H-covered Si(001)-2×1, reaction SiHCl3(g) + H* → SiHCl2* + HCl(g) (exchange with a surface group; the two bonds swap partners) at a surface Si atom, 2.36 nm² cell
functional: rev-vdW-DF2//r2SCAN+rVV10
remark: not checked against measurements
activation barrier (from the adsorbed state): 1.80 eV
transition-state energy (relative to the separated reactants): 1.50 eV
reverse barrier (from the adsorbed products): 1.13 eV
overall barrier (largest rise from any state to a later one, desorption included): 1.80 eV

methyl-terminated amorphous SiO2 with residual OH (2.8 Si-CH3 and 1.4 OH per nm²), a model of SiOCH, reaction O-H* + SiH3Cl → O-SiH3* + HCl, lateral cell area: 1.45 nm²
functional: HSE06-D3(BJ)//r2SCAN+rVV10
remark: r2SCAN+rVV10 missed its lab check on barriers; one patch of a glass that a learned potential made; the slab may have a lower form
activation barrier (from the adsorbed state): 1.08 eV
transition-state energy (relative to the separated reactants): 0.53 eV

Si0.5Ge0.5(100)-(2×1), with one Cl on each dimer atom, etch step Cl2(g) → Cl (near the surface, with no covalent bond to it) + Cl (on a further Si), with none of the surface's bonds parted (the first reaction of Cl2 near the Si-Si back bond of (*Si)SiCl3; once the site has reacted with 2 Cl2), 1.22 nm² cell
functional: rev-vdW-DF2//r2SCAN+rVV10
remark: r2SCAN+rVV10 missed its lab check on barriers; a higher saddle may lie on the way; a lower path may exist; another bond may react more easily; includes the strain of a crowded layer; one random arrangement of the alloy
activation barrier (from the adsorbed state): 0.90 eV
transition-state energy (relative to the separated reactants): 0.71 eV
reverse barrier: -0.01 eV
overall barrier (largest rise from any state to a later one): 0.91 eV